DFT results

[PBEsol ΔSCF on r2SCAN+rVV10 geometries] a-Al₂O₃ with F coverage of 7.2 nm⁻², surface F atom (bonded to Al, and to Zr of the adsorbate; 0.3 Å above the adsorbate-free surface's top heavy atom) beside intact adsorbed ZrCl4, surface concentration Γ = 0.90 nm⁻² (remark: its lab check passed, but had no case like this; one small patch, and a learned potential made the glass; the surface is metastable, as it has a lower form; a bond of the surface opens): core-level F 1s binding energy (from the vacuum level of the adsorbate-free surface, calibrated to one measured line) = 691.71 eV
[PBEsol ΔSCF on r2SCAN+rVV10 geometries] hydroxylated m-HfO₂(1̄11) slab with 2.3 singly coordinated and 2.3 bridge-bonded OH groups per nm² of surface, F atom (bonded to Cl) of intact adsorbed ClF3, surface concentration Γ = 0.76 nm⁻² (remark: its lab check passed, but had no case like this; partly dissociated, with a bond stretched by over 18%; at best metastable, as a reacted form is lower; less sure, as electrons probably drifted into a level that the hole pulls down): core-level F 1s binding energy (from the vacuum level of the adsorbate-free surface, calibrated to one measured line) = 689.17 eV
[r2SCAN ΔSCF on r2SCAN+rVV10 geometries] Si(100)-(2×1):H,OH with one of each on every dimer and all OH along the same edge of the row, F atom (bonded to Si of the surface; one of 2 alike) of reacted F2 (split into 2 × F (on Si)), surface concentration Γ = 0.85 nm⁻² (remark: other products may be lower): core-level F 1s binding energy (from the vacuum level of the adsorbate-free surface, calibrated to one measured line) = 690.06 eV